{"formula": "AlN", "sg": "P63mc, no. 186", "case": "ordered substitutional alloy with S occupying 1/8 of the N sites, wurtzite structure, neutral Al8N7S cell of symmetry P3m1, in shear on (10-10) along [-12-10], other stresses relaxed", "xc": "r2SCAN", "remark": "run without spin, though a magnetic state lies lower at the highest stress", "separation of the aluminum–nitrogen neighbours most extended by the load when sheared to 17.5% strain [Å]": 1.950, "separation of the aluminum–nitrogen neighbours most extended by the load when sheared to 21% strain [Å]": 1.971, "separation of the aluminum–nitrogen neighbours most extended by the load when sheared to 22.8% strain [Å]": 1.984, "separation of the aluminum–nitrogen neighbours most extended by the load when sheared to 24.5% strain [Å]": 2.000, "separation of the aluminum–nitrogen neighbours most extended by the load when sheared to 28% strain [Å]": 2.033}
{"formula": "GaN", "sg": "P63mc, no. 186", "case": "ordered substitutional alloy with Al occupying 1/4 of the Ga sites, wurtzite structure, neutral Ga3AlN4 cell of symmetry P3m1, Al fills whole (0001) planes, in shear on (10-10) along [-12-10], other stresses relaxed", "xc": "r2SCAN", "separation of the aluminum–nitrogen neighbours most extended by the load when sheared to 17.5% strain [Å]": 1.961, "separation of the aluminum–nitrogen neighbours most extended by the load when sheared to 21% strain [Å]": 1.970, "separation of the aluminum–nitrogen neighbours most extended by the load when sheared to 24.5% strain [Å]": 1.978, "separation of the aluminum–nitrogen neighbours most extended by the load when sheared to 28% strain [Å]": 1.985, "separation of the aluminum–nitrogen neighbours most extended by the load when sheared to 29.8% strain [Å]": 1.988, "separation of the aluminum–nitrogen neighbours most extended by the load when sheared to 31.5% strain [Å]": 1.990}